[PBE0-D3(BJ)] gas-phase reaction SnMe3(SiMe3) → SnMe3 + SiMe3: Sn-Si distance to the leaving ligand in the reactant = 2.577 Å, total Wiberg-Mayer bond order to the leaving ligand = 0.89, relaxed force constant of the bond that breaks = 132 N/m, Bader charge on the leaving ligand in the reactant = -0.01 e, electronic dissociation energy to unrelaxed fragments = 283 kJ/mol
[PBE0-D3(BJ)] gas-phase reaction SnH3(SiH3) → SnH3 + SiH3: Sn-Si distance to the leaving ligand in the reactant = 2.561 Å, total Wiberg-Mayer bond order to the leaving ligand = 0.99, relaxed force constant of the bond that breaks = 139 N/m, Bader charge on the leaving ligand in the reactant = -0.04 e, electronic dissociation energy to unrelaxed fragments = 284 kJ/mol